Simulation summary

1. Ga (R-3m): BEEF-vdW density of states within about 0.4 eV of the Fermi energy 0.359 states/eV per atom
2. AlCoRhNi (Pmmm, No. 47): N12 density of states within about 0.4 eV of the Fermi energy 1.304 states/eV per atom, spin polarization near the Fermi level -30.07 %, highest spin moment of any atom 1.110 μB
3. La2AuZn3 (Pmm2, No. 25): hybrid DFT (HSE06) density of states within about 0.4 eV of the Fermi energy 0.677 states/eV per atom
4. Y4HfZrN6 (C2/m, No. 12), biaxially strained by -1.2% in the (001) plane: r2SCAN+SOC density of states within about 0.4 eV of the Fermi energy 0.183 states/eV per atom, elastic strain energy 5.480 meV atom⁻¹, avg. in-plane stress (+ = tension) -5.512 GPa
5. AgMnCdAlO4 (I-4, No. 82): DFT-PBEsol density of states within about 0.4 eV of the Fermi energy 0.383 states/eV per atom, spin polarization near the Fermi level 93.69 %, polycrystalline shear modulus in the Voigt-Reuss-Hill approximation 14.99 GPa, VRH-averaged elastic modulus E 43.17 GPa, ω_max(Γ) of the simulation cell 687.6 cm-1, highest spin moment of any atom 3.963 μB
6. B7N5As2 (I-4m2, No. 119): DFT-PBEsol density of states within about 0.4 eV of the Fermi energy 0.054 states/eV per atom
7. CaFeCoSiP (Imm2, No. 44): DFT-PBEsol density of states within about 0.4 eV of the Fermi energy 0.511 states/eV per atom, ω_max(Γ) of the simulation cell 420.8 cm-1, mixing energy relative to CaCo2SiP and CaFe2SiP in the I4mm structure -20.38 meV atom⁻¹
8. Y2CoNiIn4 (Amm2): DFT-PBEsol density of states within about 0.4 eV of the Fermi energy 0.670 states/eV per atom, polycrystalline shear modulus in the Voigt-Reuss-Hill approximation 40.60 GPa, VRH-averaged elastic modulus E 106.2 GPa, ω_max(Γ) of the simulation cell 207.0 cm-1, mixing energy relative to YNiIn2 and YCoIn2 in the Cmcm structure -0.768 meV atom⁻¹, Hill-averaged Poisson ratio 0.308
9. TiCrSn2O8 (Immm, No. 71): SOGGA density of states within about 0.4 eV of the Fermi energy 0.235 states/eV per atom, spin polarization near the Fermi level 99.94 %, highest spin moment of any atom 1.980 μB
10. Mg2GaSi (C2): hybrid DFT (HSE06) density of states within about 0.4 eV of the Fermi energy 0.168 states/eV per atom
11. Ta5V (P2/m, No. 10): DFT (r2SCAN) density of states within about 0.4 eV of the Fermi energy 1.359 states/eV per atom
12. HfMnFe6Al4 (C2/m): optB86b-vdW+SOC density of states within about 0.4 eV of the Fermi energy 1.210 states/eV per atom, highest spin moment of any atom 2.155 μB, highest atom-resolved orbital moment m_L in absolute value 0.030 μB
13. Mo5S2Se6Te2 (P3m1, No. 156), lattice parameters set to Hf5S2Se6Te2 values: hybrid DFT (HSE06) density of states within about 0.4 eV of the Fermi energy 0.470 states/eV per atom, spin polarization near the Fermi level 70.10 %, highest spin moment of any atom 2.184 μB
14. CaNbB4 (P6/mmm, No. 191): DFT-PBEsol density of states within about 0.4 eV of the Fermi energy 0.281 states/eV per atom
15. V3Cr2W7 (Immm), +1.2% biaxial strain in the (100) plane: r2SCAN+SOC density of states within about 0.4 eV of the Fermi energy 0.504 states/eV per atom
16. NiSn (P63/mmc, No. 194): OFR2 density of states within about 0.4 eV of the Fermi energy 0.505 states/eV per atom
17. ZrTi2O (Cmmm, No. 65): DFT (r2SCAN) density of states within about 0.4 eV of the Fermi energy 0.559 states/eV per atom
18. Ta4Nb3 (P6/mmm, No. 191): DFT-PBEsol density of states within about 0.4 eV of the Fermi energy 0.969 states/eV per atom
19. Nb10CoRh (C2/m, No. 12), biaxially strained by -1.5% in the (100) plane: DFT (r2SCAN) density of states within about 0.4 eV of the Fermi energy 0.871 states/eV per atom, elastic strain energy 6.591 meV atom⁻¹, avg. in-plane stress (+ = tension) -4.059 GPa
20. In2Ge2ScGaTe6 (C2, No. 5): WC density of states within about 0.4 eV of the Fermi energy 0.321 states/eV per atom
21. NbVRh4Sn2 (Cmmm, No. 65): DFT-PBEsol (remark: not the ground state) density of states within about 0.4 eV of the Fermi energy 0.711 states/eV per atom, spin polarization near the Fermi level 35.51 %, polycrystalline shear modulus in the Voigt-Reuss-Hill approximation 82.28 GPa, VRH-averaged elastic modulus E 218.9 GPa, ω_max(Γ) of the simulation cell 256.7 cm-1, highest spin moment of any atom 1.433 μB
22. MnCrAlB2 (C2/m, No. 12): WC density of states within about 0.4 eV of the Fermi energy 0.471 states/eV per atom
23. CrAu5 (Cmmm, No. 65), biaxially strained by -2.25% in the (001) plane: DFT (LDA) density of states within about 0.4 eV of the Fermi energy 0.468 states/eV per atom, highest spin moment of any atom 3.549 μB
24. Sc3HfCu2 (P4/mmm, No. 123): SG4 density of states within about 0.4 eV of the Fermi energy 1.007 states/eV per atom
25. Y4Ti4Si3Ge (I4mm, No. 107): DFT (r2SCAN) density of states within about 0.4 eV of the Fermi energy 0.942 states/eV per atom, ω_max(Γ) of the simulation cell 307.0 cm-1, mixing energy relative to YTiGe and YTiSi in the P4/nmm structure -0.255 meV atom⁻¹
26. Hg3Cu (Pm-3m, No. 221): MS0 density of states within about 0.4 eV of the Fermi energy 0.338 states/eV per atom
27. La2YFe3Si6 (C2/m, No. 12): DFT (LDA) density of states within about 0.4 eV of the Fermi energy 0.752 states/eV per atom
28. In6N3PAs2 (P31m), at 4 GPa: DFT-PBEsol density of states within about 0.4 eV of the Fermi energy 0.151 states/eV per atom
29. Nb2Mo3Si (Cmmm): vdW-DF3-opt1 density of states within about 0.4 eV of the Fermi energy 0.768 states/eV per atom, mixing energy relative to Nb5Si and Mo5Si in the Cmmm structure -42.82 meV atom⁻¹
30. NiCuSn2 (P-3m1, No. 164): SOGGA density of states within about 0.4 eV of the Fermi energy 0.421 states/eV per atom
31. HfTi5W2Zn4 (I4/mmm, No. 139): r2SCAN+D3(BJ) density of states within about 0.4 eV of the Fermi energy 0.791 states/eV per atom
32. InBi (P4/nmm): WC density of states within about 0.4 eV of the Fermi energy 0.361 states/eV per atom